With LDA, we obtain for Ti$_2$SnS$_5$Se (P3m1) a formation energy from the elements of -1.10 eV per atom.
With GGA-PBEsol, we obtain for Ba$_3$Sc$_2$Cu$_2$O$_5$S$_2$ (I4/mmm) (-0.75% uniaxial strain along [001]) a static relative permittivity of 23.8.
With GGA-PBEsol, we obtain for MnCo$_5$Ni$_2$ (I4/mmm) (on the lattice of MnCo5Pt2) a net magnetization of 1.61 μB per atom.
With rVV10, we obtain for HfZrTiS₆ (Cm, No. 8) a volume per atom of 21.9 Å3/atom.
With GGA-PBEsol, we obtain for Sn$_2$HfO$_4$ (P4$_2$/mbc) a formation energy from the elements of -2.22 eV per atom.
Calculations on NaLiCdTiO$_4$ (I$\bar{4}$) (+1.5% biaxial strain in the (001) plane) with r2SCAN+D3(BJ) yield a theoretical bandgap energy of 3.37 eV.
With optB86b-vdW, we obtain for ordered Ta$_{1.5}$Nb$_{0.5}$W (P4/mmm) a D(E) averaged from about 0.2 eV below to about 0.2 eV above E$_F$ of 0.970 states/eV per atom.
Calculations on RbCdInF$_6$ (P312) with HSE06 yield a theoretical minimum vertical band gap of 6.538 eV.
Calculations on ZrMoS4 (Pmmn) (+2.4% uniaxial strain along [100]) with rVV10 yield a softest optical mode frequency at q = 0 (negative if unstable) of 23.78 cm⁻¹.
With rVV10, we obtain for Te4As3PSe2 (Cm) (remark: doubtful: the cell and its end members may not have kept one structure) an excess enthalpy over a mechanical mixture of R$\bar{3}$m Te$_2$As$_2$Se and R$\bar{3}$m Te$_2$P$_2$Se of 1.253 meV/atom.
Calculations on Cu$_2$MgSnSSe$_3$ (Cm) (on the lattice of Cu2CdSnSSe3) with GGA-PBEsol yield a softest optical mode frequency at q = 0 (negative if unstable) of 57.82 cm⁻¹.
Calculations on ScZrBi (P4/nmm) with vdW-DF2 yield a D(E) averaged from about 0.2 eV below to about 0.2 eV above E$_F$ of 1.031 states/eV per atom.
Calculations on CaZrPt$_2$ (P4/mmm) with SevenNet-l3i5 (machine-learned potential) (remark: without LO-TO splitting) yield a highest optical phonon frequency at Γ of 221 cm⁻¹.
Calculations on MgLaCu$_2$ (Fm$\bar{3}$m) (+3.6% biaxial strain in the (111) plane, other dimensions held) with r2SCAN-L yield a D(E) averaged from about 0.2 eV below to about 0.2 eV above E$_F$ of 0.798 states/eV per atom, a mean Fermi speed of 3.932 10⁵ m/s and an average in-plane normal stress (+ tensile, − compressive) of 3.384 GPa.
With r²SCAN, we obtain for wurtzite BAs (P6$_3$mc) a theoretical bandgap energy of 1.33 eV. In experiments on BAs (cubic, F-43m), the band gap is 1.81 eV.
Calculations on CdAl4P4Se (R3m) with HSE06 yield a theoretical bandgap energy of 2.26 eV.
With r²SCAN, we obtain for Li$_2$CdSiTe$_4$ (I$\bar{4}$2m) a softest optical mode frequency at q = 0 (negative if unstable) of 43.11 cm⁻¹.
With HSE06, we obtain for TaTi$_2$Al$_4$ (I4/mmm) a bulk elastic modulus of 135 GPa.
Calculations on CsVAs$_2$ (Fd$\bar{3}$m) with GGA-PBEsol yield a theoretical bandgap energy of 0.00 eV.
Calculations on H$_2$MgO$_2$ (Cm) with HSE06+BSE yield a lowest direct exciton binding energy of 0.888 eV, an E$_X$ (lowest bright state) of 5.636 eV and a RI at 589 nm (incl. excitons) of 1.608. As measured, H2MgO2 (brucite, P-3m1) has a refractive index of 1.566 (single crystal, at 589 nm, mean of principal indices).
With GGA-PBEsol, we obtain for TiAg$_3$S$_4$ (P$\bar{4}$3m) (remark: without LO-TO splitting) a highest optical phonon frequency at Γ of 410 cm⁻¹.
With GGA-PBEsol, we obtain for NaLi$_3$Cu$_4$S$_4$ (C2/m) a longitudinal sound velocity v$_l$ (polycrystalline) of 4.548 km s⁻¹, a S-wave velocity of the polycrystalline material of 2.202 km s⁻¹ and a Debye characteristic temperature from elastic data of 297.6 K.
Calculations on Ca2BiSb2 (Immm) with r²SCAN yield a formation energy from the elements of -0.82 eV per atom.
Calculations on SnSi$_2$ (I$\bar{4}$m2) (at 2 GPa) with r²SCAN yield a lattice parameter along the a axis of 4.070 Å, a c-axis lattice parameter of 17.38 Å, a D$_{calc}$ of 4.035 g/cm3, a mean NN distance of 2.471 Å, a d$_{min}$(Si–first shell) of 2.396 Å and a distance from silicon to the furthest atom in its first coordination sphere of 2.557 Å.
With HSE06, we obtain for Mg$_3$Hg$_3$S$_4$Se$_2$ (P3m1) (on the lattice of Cd3Hg3S4Se2) a theoretical bandgap energy of 0.80 eV.
Calculations on SrThI$_6$ (R$\bar{3}$) with HSE06 yield a softest optical mode frequency at q = 0 (negative if unstable) of 27.62 cm⁻¹.
Calculations on Ag2B2SeTe3 (C2) (+1.5% biaxial strain in the (001) plane) with r²SCAN yield a strain energy of 2.732 meV/atom and an average in-plane normal stress (+ tensile, − compressive) of 1.250 GPa.
Calculations on YPd$_5$Te (P4/mmm) with HISS yield a volume per atom of 18.2 Å3/atom.
With GW (G0W0 from r2SCAN), we obtain for ordered Mg$_{0.4}$Zn$_{0.6}$Se (R3m) a theoretical bandgap energy of 2.96 eV.
With r²SCAN, we obtain for KBaSb (P6$_3$/mmc) a stiffness matrix element C13 of 8.12 GPa, a stiffness matrix element C33 of 32.05 GPa, a stiffness matrix element C44 of 15.47 GPa, a Poisson's ratio (Voigt–Reuss–Hill average) of 0.259, a longitudinal sound velocity v$_l$ (polycrystalline) of 3.118 km s⁻¹ and a S-wave velocity of the polycrystalline material of 1.778 km s⁻¹.
Calculations on Nb2VMn3 (P4/mmm) with HSE06 yield a formation energy from the elements of 0.54 eV per atom.
Calculations on Mo$_6$B$_3$C (Amm2) (-0.5% biaxial strain in the (001) plane) with OFR2 yield a volume per atom of 11.2 Å3/atom.